## ordered Hf<sub>0.5</sub>Zr<sub>0.5</sub>O<sub>2</sub> in P2<sub>1</sub>, No. 4, Zr-site Au, ordered alloy
DD-RSH-CAM results
E<sub>ZPL</sub> (electron capture, initial charge -1): 3.41 eV
reorganization energy for electron capture by the q = -1 defect: 1.51 eV
average phonon energy for electron capture in charge state -1: 75 meV
lower bound on the HR factor for electron capture at charge -1: 20.1
classical electron capture barrier for charge state -1: 0.60 eV
photoluminescence peak energy for radiative recombination of a conduction-band electron with the defect in charge state -1: 1.90 eV

## In4AsP3 in P-43m, O on P's site, an ordered alloy
DD-RSH-CAM results
remark: a charge may not be stable; this method missed its lab check on levels
E<sub>ZPL</sub> (hole capture, initial charge 0): 0.98 eV
reorganization energy for hole capture by the q = 0 defect: 0.12 eV
emission peak energy for radiative hole capture in charge state 0: 0.87 eV
luminescence band width at room temperature for capture of a hole by the defect with charge 0: 0.18 eV

## ScAl7N8 in Cm, Ru on Sc's site, an ordered alloy
r²SCAN with HSE06 band edges results
E<sub>ZPL</sub> (hole capture, initial charge 0): 3.22 eV
reorganization energy for hole capture by the q = 0 defect: 0.69 eV
⟨ħω⟩ (h⁺ capture, initial q = 0): 79 meV
Huang–Rhys factor (lower bound) for hole capture in the 0 charge state: 8.8
classical barrier for nonradiative hole capture in charge state 0: 2.32 eV
luminescence band width at room temperature for capture of a hole by the defect with charge 0: 0.58 eV

## 3C-SiC in F-43m, interstitial Co
r²SCAN with HSE06 band edges results
remark: a lower state may be missing
E<sub>ZPL</sub> (hole capture, initial charge 0): 1.41 eV
reorganization energy for hole capture by the q = 0 defect: 0.34 eV
⟨ħω⟩ (h⁺ capture, initial q = 0): 79 meV
Huang–Rhys factor (lower bound) for hole capture in the 0 charge state: 4.3
classical barrier for nonradiative hole capture in charge state 0: 0.82 eV
luminescence band width at room temperature for capture of a hole by the defect with charge 0: 0.41 eV